DFT results

- V2In (space group No. 139), +1.5% uniaxial strain along [001]: r2SCAN phonon resistivity ρ_ph perpendicular to c at T = 300 K 12.03 micro-ohm cm, phonon resistivity ρ_ph parallel to c at T = 300 K 82.48 micro-ohm cm, EPC constant λ 0.277, mean free path l_e of conduction electrons at 300 K 7.393 nm
- ScRuGe (space group No. 189): PBEsol phonon resistivity ρ_ph perpendicular to c at T = 300 K 897.9 micro-ohm cm, phonon resistivity ρ_ph parallel to c at T = 300 K 24.06 micro-ohm cm, EPC constant λ 0.346, mean free path l_e of conduction electrons at 300 K 4.212 nm
- Ta2W2Ti (space group No. 107): r2SCAN phonon resistivity ρ_ph perpendicular to c at T = 300 K 26.16 micro-ohm cm, phonon resistivity ρ_ph parallel to c at T = 300 K 54.67 micro-ohm cm, EPC constant λ 1.108, mean free path l_e of conduction electrons at 300 K 2.457 nm
- Ca2Pd3Sn2 (space group No. 160): r2SCAN phonon resistivity ρ_ph perpendicular to c at T = 300 K 33.41 micro-ohm cm, phonon resistivity ρ_ph parallel to c at T = 300 K 45.35 micro-ohm cm, EPC constant λ 0.629, mean free path l_e of conduction electrons at 300 K 4.812 nm